DFT results

Calculations on LaGa₂Al₂ intermetallic [I4/mmm] with r2SCAN yield a shear modulus of elasticity of 38 GPa and a Young's modulus of 99 GPa.

Calculations on ErMn₃Fe₃Sn₆ intermetallic [P6mm] with r2SCAN yield a shear modulus of elasticity of 58 GPa and a Young's modulus of 137 GPa.

With r2SCAN, we obtain for Co2ZrAl [Fm-3m] a shear modulus of elasticity of 98 GPa and a Young's modulus of 242 GPa.

With r2SCAN, we obtain for HfZr3O8 [P1] a shear modulus of elasticity of 109 GPa and a Young's modulus of 280 GPa.

Calculations on hafnium digermanide [Cmcm] with r2SCAN yield a shear modulus of elasticity of 75 GPa and a Young's modulus of 187 GPa.

With r2SCAN, we obtain for the hafnium zirconium carbide HfZr₄C₄ [I4/m] a shear modulus of elasticity of 141 GPa and a Young's modulus of 340 GPa.

Calculations on defect chalcopyrite mercury gallium telluride [I-4] with r²SCAN+rVV10 yield a shear modulus of elasticity of 19 GPa and a Young's modulus of 47 GPa.

Calculations on the yttrium bismuth telluride Y₄Bi₃Te [I4/mmm] with PBEsol yield a shear modulus of elasticity of 35 GPa and a Young's modulus of 89 GPa.

With r²SCAN+rVV10, we obtain for the bismuth indium oxide BiInO₄ [Cmmm] a shear modulus of elasticity of 64 GPa and a Young's modulus of 170 GPa.

In the lab, CrSi (P213) shows a Young's modulus of 269.78 GPa. With r2SCAN, we obtain for B20 chromium monosilicide a shear modulus of elasticity of 113 GPa and a Young's modulus of 274 GPa.

Calculations on CsTlPb intermetallic [Cm] with PBEsol yield a shear modulus of elasticity of 7 GPa and a Young's modulus of 18 GPa.

Calculations on MgC2O4 [P21/c] with r2SCAN yield a shear modulus of elasticity of 44 GPa and a Young's modulus of 105 GPa.

Calculations on the scandium titanium nitride ScTi₉N₉ [P-1] with r2SCAN yield a shear modulus of elasticity of 171 GPa and a Young's modulus of 420 GPa.

With r2SCAN, we obtain for LaMn3Cr4O12 [Im-3] a shear modulus of elasticity of 113 GPa and a Young's modulus of 289 GPa.

Calculations on the scandium copper silicide ScCu₂Si₂ [I4/mmm] with r2SCAN yield a shear modulus of elasticity of 74 GPa and a Young's modulus of 188 GPa.

With r²SCAN+rVV10, we obtain for ordered ZnTe₀.₂₅Se₀.₇₅ [Pmn2₁] a shear modulus of elasticity of 28 GPa and a Young's modulus of 73 GPa.

With r2SCAN, we obtain for Sr₅ZnTl₄ intermetallic [P4/mmm] a shear modulus of elasticity of 19 GPa and a Young's modulus of 47 GPa.

With r2SCAN, we obtain for Sc₁₂Ni₅Al intermetallic [Immm] a shear modulus of elasticity of 32 GPa and a Young's modulus of 84 GPa.

Calculations on AlZr₂N MAX phase with r2SCAN yield a shear modulus of elasticity of 105 GPa and a Young's modulus of 255 GPa.

With r²SCAN+rVV10, we obtain for AgCuSe2 [C2/m] a shear modulus of elasticity of 14 GPa and a Young's modulus of 38 GPa.

Calculations on the cesium barium cobalt fluoride CsBaCoF₆ [F-43m] with r²SCAN+U yield a shear modulus of elasticity of 17 GPa and a Young's modulus of 46 GPa.

Calculations on Zr₈O₂N₃ [C2/m] with r2SCAN yield a shear modulus of elasticity of 109 GPa and a Young's modulus of 273 GPa.

Calculations on TiW₃ intermetallic [Immm] with r2SCAN yield a shear modulus of elasticity of 94 GPa and a Young's modulus of 252 GPa.

With r²SCAN+rVV10, we obtain for the mercury tin sulfide Hg₂SnS₄ [I-42m] a shear modulus of elasticity of 12 GPa and a Young's modulus of 32 GPa.

Measurements on SiO2 (C2/c) find a shear modulus of 61.6 GPa (coesite, 298 K, Voigt-Reuss-Hill average) and a Young's modulus of 157.06 GPa (coesite, 298 K, isotropic aggregate average from single-crystal elastic constants). Calculations on coesite (SiO2) [C2/c] with r2SCAN yield a shear modulus of elasticity of 62 GPa and a Young's modulus of 156 GPa.

With r²SCAN+U, we obtain for the manganese tantalum oxide Mn₄Ta₂O₉ [P-3c1] a shear modulus of elasticity of 56 GPa and a Young's modulus of 150 GPa.

With r2SCAN, we obtain for Ba4OF3 [R-3m] a shear modulus of elasticity of 23 GPa and a Young's modulus of 59 GPa.

With r²SCAN+U, we obtain for the zinc nickel manganese oxide ZnNiMnO₄ [Imma] a shear modulus of elasticity of 72 GPa and a Young's modulus of 192 GPa.

With r2SCAN, we obtain for YZrPt₆ intermetallic [P4/mmm] a shear modulus of elasticity of 90 GPa and a Young's modulus of 236 GPa.

With r2SCAN, we obtain for the lead aluminum sulfide PbAl₂S₄ [I422] a shear modulus of elasticity of 24 GPa and a Young's modulus of 60 GPa.

With r²SCAN+U, we obtain for Zn2V4O9 [C2/c] a shear modulus of elasticity of 49 GPa and a Young's modulus of 126 GPa.

Calculations on Hf₂VAl₃ intermetallic [R-3m] with r2SCAN yield a shear modulus of elasticity of 104 GPa and a Young's modulus of 245 GPa.